First-principles data

ordered CoPSe0.25S0.75 in R3, +2.4% biaxial strain in the (10-10) plane, other dimensions held by r2SCAN -> energy relative to the unstrained cell 17.58 meV/atom, mean in-plane stress, positive in tension 8.173 GPa
Cd5 Hg1 Se4 Te2 in P3m1, +1.5% uniaxial strain along [11-20] by r2SCAN -> energy relative to the unstrained cell 0.838 meV/atom, uniaxial stress, positive in tension 0.574 GPa
Br3 Cl1 Cs1 Cu2 Tl1 in P1, -2.4% biaxial strain in the (001) plane by PBEsol -> energy relative to the unstrained cell 2.112 meV/atom, mean in-plane stress, positive in tension -0.443 GPa
B31 nickel monosilicide, +2% biaxial strain in the (100) plane by PBEsol (remark: doubtful) -> energy relative to the unstrained cell 8.447 meV/atom
gold gallium selenide AuGaSe2 in P42/m, -1% biaxial strain in the (110) plane by PBEsol -> energy relative to the unstrained cell 0.627 meV/atom, mean in-plane stress, positive in tension -0.334 GPa
wurtzite-stannite Cu2CdSiSe4, +2.25% shear strain between [100] and [001] by r2SCAN -> energy relative to the unstrained cell 0.802 meV/atom, shear stress 0.510 GPa
beta1-Cu3Al, +1% biaxial strain in the (111) plane by EAM (force field) -> energy relative to the unstrained cell 1.894 meV/atom, mean in-plane stress, positive in tension 2.264 GPa
magnesium boron nitride (Mg3BN3) in P4/mmm, +1.2% uniaxial strain along [110] by MS1 -> energy relative to the unstrained cell 0.550 meV/atom, uniaxial stress, positive in tension 1.573 GPa
barium strontium chloride Ba2SrCl6 in P-62m, +4.5% shear strain between [1-100] and [0001] by PBEsol -> energy relative to the unstrained cell 3.407 meV/atom, shear stress 0.909 GPa
ordered BaZr0.5Ti0.5N2 in P4mm, +2.4% biaxial strain in the (001) plane by PBEsol -> energy relative to the unstrained cell 12.46 meV/atom, mean in-plane stress, positive in tension 5.051 GPa
Pb3 S1 Se2 Sn1 Te1 in Pmm2, +2% uniaxial strain along [100], other dimensions held by r2SCAN -> energy relative to the unstrained cell 2.941 meV/atom, uniaxial stress, positive in tension 1.551 GPa
CdSbP in C2, +1% uniaxial strain along [100] by LDA -> energy relative to the unstrained cell 0.446 meV/atom, uniaxial stress, positive in tension 0.555 GPa